Simulation summary

A defect pair of Sn replacing Hf and W replacing Hf (Sn_Hf–W_Hf) in monoclinic HfO2 (charge -1, spin 1/2, about C1 symmetry, nucleus: Hf with 7 O at 2.05 to 2.24 Å, 3.4 Å from the atom with the most spin) was studied in r2SCAN on HSE06 geometries (remark: this charge is never the stable one; may be spin-contaminated), where its Voronoi atomic spin population ρ equals 0.005 electrons.
Within r2SCAN on HSE06 geometries, Sn on Ga's site next to interstitial H in wurtzite GaN (P63mc) (charge +1, spin 1/2, about Cs symmetry, nucleus: Sn with 3 N at 2.07 to 2.08 Å, part of the defect and with the most spin) (remark: this charge is never the stable one) is found to have a Voronoi atomic spin population ρ of 0.386 electrons.
Within PBEsol on HSE06 geometries, a defect pair of Cl replacing O and Nb replacing Zr (Cl_O–Nb_Zr) in monoclinic ZrO2 (charge +1, spin 1/2, on the O site with 3 Zr at a mean 2.09 Å, about C1 symmetry, nucleus: Zr with 7 O at 2.05 to 2.26 Å, 3.48 Å from the atom with the most spin) is found to have a Voronoi atomic spin population ρ of 0.010 electrons.
Within DFT-HSE06, Y replacing La (Y_La) in hexagonal La2O3 (charge +1, spin 1/2, about C1 symmetry, nucleus: Y with 7 O at 2.19 to 2.92 Å, part of the defect, 2.92 Å from the atom with the most spin) is found to have a Voronoi atomic spin population ρ of -0.004 electrons, a spin-up minus spin-down s occupation in the atom's PAW sphere of -0.001 electrons, a site-projected net spin of p character (PAW sphere) of -0.002 electrons, a d-orbital spin population in the atom's PAW sphere of -0.004 electrons and a f-orbital spin population in the atom's PAW sphere of 0.001 electrons.